Computed values

Formula; Space group; Theory; Volume per atom [Å3/atom]
Hg2SSe; Cm, monoclinic; PET-OMAD-S (machine-learned potential); 27.0